r2SCAN meta-GGA run on V3SiC(001) surface (#62), top layer V, then C, V and V finished: vacuum work function = 4.01 eV
r2SCAN meta-GGA run on Sc3Mg2In(0001) surface (#164), top layer Sc, then In finished: vacuum work function = 2.73 eV
r2SCAN meta-GGA run on PbNb3S6(10-11) surface (#193), top layer S, then Nb, S and Pb finished: vacuum work function = 4.10 eV
r2SCAN meta-GGA run on europium aluminium borate(001) surface (#5), top layer O, then O and Al finished: vacuum work function = 6.76 eV
r2SCAN meta-GGA run on spinel trinickel tetrasulfide(100) surface, top layer half a layer of Ni, then Ni2S4 finished: vacuum work function = 5.66 eV
r2SCAN meta-GGA run on CrCoP (Pnma), (001) surface, ending in Cr over P finished: vacuum work function = 4.23 eV
r2SCAN meta-GGA run on Heusler Co2MnGa(111) surface (#225), top layer Mn, then Co finished: vacuum work function = 3.83 eV
r2SCAN meta-GGA run on U2W3Si4(010) surface (#14), top layer UW, then Si finished: vacuum work function = 3.15 eV
r2SCAN meta-GGA run on Y3Mg3RhCuZn(10-10) surface (#174), top layer Mg, then MgCu finished: vacuum work function = 3.40 eV
r2SCAN meta-GGA run on Ag3AuF8(011) surface (#21), top layer F, then 3 F finished: vacuum work function = 7.45 eV
r2SCAN meta-GGA run on Sr2Pt4Ga3Al (P-4m2), (101) surface, ending in half a plane of Sr over PtAl finished: vacuum work function = 2.94 eV
r2SCAN meta-GGA run on Zr5Ge3 (P63/mcm), (0001) surface, ending in half a plane of Zr over Zr3Ge3 finished: vacuum work function = 3.26 eV
r2SCAN meta-GGA run on Ca2MnAlO5(100) surface (#46), top layer half a layer of O, then Ca finished: vacuum work function = 3.95 eV
r2SCAN meta-GGA run on Hf3Mn2Ga6(010) surface (#59), top layer HfGa4, then Ga finished: vacuum work function = 4.43 eV
r2SCAN meta-GGA run on L12-ordered Mn3Ir(110) surface, top layer MnIr, then 2 Mn finished: vacuum work function = 4.22 eV
r2SCAN meta-GGA run on Y2FeGaC(110) surface (#123), top layer FeGaC, then 2 Y finished: vacuum work function = 4.65 eV
r2SCAN meta-GGA run on SmAu3Al7 (R-3c), (01-12) surface, ending in Au over Al finished: vacuum work function = 4.04 eV
r2SCAN meta-GGA run on CaV4O8(001) surface (#8), top layer half a layer of O, then V, O, O and O finished: vacuum work function = 4.75 eV
r2SCAN meta-GGA run on Pd5In3 (Pbam), (100) surface, ending in Pd over In finished: vacuum work function = 4.35 eV
r2SCAN meta-GGA run on Y3HfN4(010) surface (#65), top layer N, then 2 Y finished: vacuum work function = 1.40 eV
r2SCAN meta-GGA run on AgPdRhO4(011) surface (#74), top layer half a layer of Pd, then Ag finished: vacuum work function = 4.51 eV
r2SCAN meta-GGA run on PuPt5(10-11) surface (#191), top layer PuPt2, then Pt finished: vacuum work function = 4.35 eV
r2SCAN meta-GGA run on Ag2Zn2F7(111) surface (#227), top layer 3 F, then F finished: vacuum work function = 7.80 eV
r2SCAN meta-GGA run on PtCu2Zn(111) surface (#123), top layer PtCu2Zn, then PtCu2Zn finished: vacuum work function = 4.91 eV